At the r²SCAN+U level, Ca8La8Fe8Sn7SiO48 in P1 shows an atomic volume of 12 Å³/atom.

According to r²SCAN+rVV10, Na2SnBi in Pbcm has an atomic volume of 29 Å³/atom.

According to r²SCANh, chalcopyrite CuBSe2 has a net spin moment of 0.0 μB per atom.

According to r2SCAN meta-GGA, the Cu3Ge(111) surface in Pm-3m, #221 has a fluorine adsorption energy calculated with the r²SCAN functional of -0.313 eV.

At the r2SCAN meta-GGA level, CdHf3N in Pm-3m, #221 shows a formation energy of -0.8 eV/atom.

At the r2SCAN meta-GGA level, W8Nb2Ta in C2/m, #12 shows a crystal density of 16.95 g/cm3, a formation energy ΔEcp relative to the most competing phases of 13 meV per atom, a cohesive energy of 7.75 eV/atom and a D(EF) of 0.37 per eV per atom.

According to DFT (PBEsol), MnGa2 in P4/mmm has a crystal density of 7.45 g/cm3, a formation energy ΔEcp relative to the most competing phases of 33 meV per atom and a D(EF) of 0.40 per eV per atom.

At the band alignment in G0W0 (on r²SCAN's bands) level, the (110) surface of cubic SrTiO3 in Pm-3m shows an E_vac − E_CBM (G_0W_0) of 3.63 eV. When SrTiO3 (Pm-3m) is measured, the electron affinity is 3.9 eV.

According to r2SCAN meta-GGA, GaSrP in Pnma, #62 has a bulk modulus B of 43 GPa.

At the HSE06 hybrid DFT level, CuSe3Br in Pmna shows a p-type Fermi surface complexity factor calculated with the HSE06 hybrid functional of 1.0, a HSE06 hole effective mass along the lightest direction of 0.77 m0, a HSE06 hole effective mass along the heaviest direction of 1.68 m0, a minimum same-k energy spacing between the topmost valence band and the next near the valence band maximum in HSE06 of 0.09 eV, an assured p-type complexity factor at the HSE06 level of 1.0 and an assured hole density-of-states effective mass (HSE06) of 1.15 m0.

According to DD-RSH-CAM with spin-orbit coupling, TiZrPb2O6 in P4mm, #99 has a calculated DD-RSH-CAM Eg(min. direct) − Eg(fundamental) of 0.46 eV.

At the DFT (PBEsol) level, the NiNb3Si3(20-1) surface in C2/m, #12 (without spin polarization) shows a surface energy per unit area of 2.2 J/m².

According to r2SCAN meta-GGA, the ordered Zr0.5Ti0.5Co2(111) surface in F-43m, #216 has a surface energy per unit area of 2.5 J/m².

At the HSE06 hybrid DFT level, Tb2GeCl2 in P-3m1, #164 (remark: 4f levels left out) shows a calculated Eg (direct) of 0.89 eV.

According to HSEsol, Ag8Mg3Ga4IrF28 in Pm has a calculated Eg of 0.0 eV.

According to r2SCAN meta-GGA, Au7MgBa12 in R-3, #148 has a crystal density of 5.83 g/cm3, a formation energy ΔEcp relative to the most competing phases of 42 meV per atom, a cohesive energy of 3.05 eV/atom and a D(EF) of 0.93 per eV per atom.